Formula; Symmetry; System; Functional; Phonon-limited resistivity at 77 K by Ziman's formula in r2SCAN, with any correction for spin-orbit coupling [μΩ cm]
ReV2W; P4_2/mmc; -; the Boltzmann equation for a metal (r2SCAN, scaled by Ziman's formula, with PBEsol's spin-orbit correction); 3.88
NTa; P-62m; spin-orbit: if heavy; the Boltzmann equation for a metal (r2SCAN, scaled by Ziman's formula, with PBEsol's spin-orbit correction); 1.25
ZrTaN; P4/nmm; -; the Boltzmann equation for a metal (r2SCAN, scaled by Ziman's formula, with PBEsol's spin-orbit correction); 2.55
CsS4SbSc4; P-6m2; spin-orbit: if heavy; the Boltzmann equation for a metal (r2SCAN, scaled by Ziman's formula, with PBEsol's spin-orbit correction); 7.99